DFT results

Calculations on Pt4Cu3 (space group I4/mmm) with MEAM (force field) yield a polycrystalline shear modulus in the Voigt-Reuss-Hill approximation of 57.71 GPa, a Young's modulus E in the Hill approximation of 157.6 GPa, a second-order elastic constant C11 of 298.0 GPa, a second-order elastic constant C12 of 168.6 GPa, a second-order elastic constant C13 of 163.9 GPa and a second-order elastic constant C33 of 207.8 GPa.
Calculations on Hg3Se2Te (space group Cc) with r2SCAN yield a ΔHf of -0.23 eV per atom.
With PBEsol, we obtain for YTi2Ni9 (space group R-3m) a θD^el of 451.9 K.
With PET-OMat-S (machine-learned potential), we obtain for manganese incorporated on the magnesium sublattice (Mn_{Mg}) (next to 12 Mg) in Mg7Sb (space group Fm-3m) (1 in 28) a substitutional energy of 0.49 eV.
Calculations on the (001) surface of NbW6Mo5 (space group Immm) (6.7 Å film) with r2SCAN yield a density of states N(E) averaged over approximately EF ± 0.2 eV of 0.904 states/eV per atom.
With HSE06, we obtain for Zr2NiPt (space group Pmc21) a ΔHf of -0.84 eV per atom.
With HSE06, we obtain for a neutral Si-on-Ag antisite in BaMg2AgSi (space group I4mm) (25-atom cell, from the pure elements) (remark: doubtful: it includes the strain energy of another functional's geometry) an energy of formation of -0.43 eV.
With PBEsol, we obtain for RuRhAlSi (110) (space group F-43m) (10.4 Å film) a surface formation energy of 1.79 J m⁻².
With PET-OMAD-S (machine-learned potential), we obtain for Ga2SiSe (space group I-42d) a ΔHf of -0.23 eV per atom.
With HISS, we obtain for a (10-10) slab of WTi2O6 (about 13 Å thick (on the ordered crystal's own axes), with Nb for the outermost Ti) a calculated band gap Eg of 0.00 eV.
With PBEsol, we obtain for PbCaZnS3 (space group Cmcm) a median of the optical transition energies of 4.553 eV.
With rVV10, we obtain for Bi substituting for Te (site 1 of 2) in W3S4Te2 (space group Cm) (1 in 6) (remark: doubtful: the moment doesn't fit the electron count, so bands are partly filled on this k-mesh) a net magnetic moment of the simulation cell (spin only) of 0.852 μ_B and a maximum atom-resolved spin moment of 0.127 μ_B.
Calculations on orthorhombic CuGeO3 (space group Pmma) with PBEsol+SOC (remark: not the ground state) yield a maximum atom-resolved spin moment of 0.613 μ_B and a largest absolute orbital contribution to an atom's magnetic moment of 0.038 μ_B.
With MACE-MPA-0 (machine-learned potential), we obtain for a neutral aluminum monovacancy (V_{Al}) (site 4 of 4) in In2Al4P5Sb (space group P3m1) (36-atom cell, from the pure elements) an energy of formation of 3.64 eV.
With PET-OMAD-S (machine-learned potential), we obtain for Ta3TiVC5 (110) (space group I4mm) (6.6 Å film) a surface formation energy of 1.67 J m⁻².
With HSE12s, we obtain for CoAl2TeO8 (space group Cmmm) a net spin moment of 0.08 μB/atom.
With LDA, we obtain for Fe2AlGe (space group P4/mmm) a density of states N(E) averaged over approximately EF ± 0.4 eV of 0.878 states/eV per atom and a maximum atom-resolved spin moment of 0.000 μ_B.
With PBEsol, we obtain for indium incorporated on the niobium sublattice (In_{Nb}) in palmierite-type Ba3Nb2O8 (space group R-3m) (1 in 4) a net magnetic moment of the simulation cell (spin only) of 2 μ_B and a maximum atom-resolved spin moment of 0.497 μ_B.
With HSE06, we obtain for bismuth incorporated on the tin sublattice (Bi_{Sn}) (site 4 of 6) in AuCuInSn3 (space group P3m1) (1 in 18) a substitutional energy of 0.16 eV.
Calculations on Sn2GeSe4 (space group C2/m) with PBEsol yield a ΔHf of -0.32 eV per atom.
With HSE06, we obtain for Si substituting for C (next to 6 Hf) in Hf2Ta4C5 (space group C2/m) (1 in 15) a substitutional energy of 1.55 eV.
Calculations on L12 Ni3Ge (space group Pm-3m) with LDA yield a density of states N(E) averaged over approximately EF ± 0.4 eV of 0.687 states/eV per atom.
With r2SCAN, we obtain for titanium incorporated on the calcium sublattice (Ti_{Ca}) (next to 12 Al, 3 Ba and 1 Ca) in ordered Ba0.25Ca0.75Al2 (space group P3m1) (1 in 9) (remark: doubtful: it includes the strain energy of another functional's geometry) a substitutional energy of 1.43 eV.
Calculations on MgV2Pd9 (space group P4/mmm) with r2SCAN yield a lattice constant a of 3.873 Å and a cell length c of 11.78 Å.
Calculations on PtTiNb2S8 (space group P3m1) with PBEsol+DMFT yield a largest long-lived d-shell local moment in the paramagnetic state of 0.183 μ_B and a largest instantaneous d-shell magnetic moment of 1.678 μ_B.
With vdW-DF2, we obtain for silicon incorporated on the germanium sublattice (Si_{Ge}) in BaNiGe (space group Pnma) (1 in 8) (remark: doubtful: it includes the strain energy of another functional's geometry) a substitutional energy of 0.11 eV.
With HSE06, we obtain for InGaTe (11-20) (space group P3m1) (8.3 Å film) a work function φ of 3.84 eV.
With AM05, we obtain for In substituting for Mg in MgRhSb (space group F-43m) (1 in 8) (remark: doubtful: it includes the strain energy of another functional's geometry) a substitutional energy of 0.32 eV.
With HSE06, we obtain for Nb6VPd (100) (space group I4/mmm) (9.1 Å film) a calculated band gap Eg of 0.00 eV.
With r2SCAN, we obtain for PbSi2C3 (space group P3m1) an optical absorption threshold at 10 per micron of 2.714 eV, a spectral reflectance at 589 nm of 27.13 %, a refractive index n (λ = 589 nm) of 3.164, an extinction coefficient k at 589 nm of 0.171, a refractive index n (λ = 193 nm) of 3.397 and an extinction coefficient k at 193 nm of 2.434.
Calculations on vanadium incorporated on the titanium sublattice in TiSi3C4 (space group Amm2) (1 in 6) with r2SCAN yield a lattice constant a of 3.127 Å, a unit-cell parameter b of 6.300 Å, a cell length c of 8.922 Å, an average bond length at the dopant site (4 nearest neighbors) of 1.953 Å and a lattice volume change on a per-atom basis of -0.363 %.
With HSE06, we obtain for Rh substituting for Si in Lu2Si2O7 (space group C2/m) (1 in 6) a lattice constant a of 6.698 Å, a unit-cell parameter b of 8.902 Å, a cell length c of 4.869 Å, an average bond length at the dopant site (4 nearest neighbors) of 1.880 Å and a lattice volume change on a per-atom basis of 2.440 %.